First-principles data

Q: What does DFT-r2SCAN give for Ti2Mn2AuAl (C2/m)?
A: The crystallographic density Dx is 7.44 g cm⁻³, the cohesive energy per atom is 4.13 eV/atom and the DOS at EF is 0.453 per eV per atom.